DFT results

| compound | symmetry | case | method | mean lateral strain ε_lat [%] |
|---|---|---|---|---|
| NbSr₂O₄ | I4/mmm | uniaxial [110] strain of +1% | r²SCAN | -0.334 |
| hexagonal GST-147 | P3̄m1 | uniaxial [112̄0] strain of -0.75% | r²SCAN+rVV10 | 0.246 |
| chalcopyrite CuGaTe2 | I-42d | -1.5% uniaxial strain along [110] | HSE06 | 0.400 |
| aluminum arsenide | P4₂/mnm | uniaxial [110] strain of -3.6% | r²SCAN | 1.048 |
| MoNbS₃Se | P3m1 | uniaxial [112̄0] strain of +1.5% | r²SCAN+D3(BJ) | -0.327 |
| Al₃YO₆ | R3 | uniaxial [0001] strain of +2.25% | r²SCAN | -0.372 |
| AuRbC₂ | P4/mmm | uniaxial [001] strain of -1.5% | r²SCAN | 0.019 |
| Ga₇P₃As₃Sb | R3m | uniaxial [0001] strain of +1.2% | r²SCAN | -0.203 |
| MoHf₂SiC₄ | P3m1 | uniaxial [11̄00] strain of +1.5% | r²SCAN | -0.420 |
| RhZr₂Mg | P4mm | uniaxial [110] strain of +1% | r²SCAN | -0.329 |
| Ba2IrZnN | P4/mmm | +2% uniaxial strain along [110] | r²SCAN | -0.693 |
| Ge₃Si₅ | R3m | uniaxial [0001] strain of +0.8% | HSE06 | -0.126 |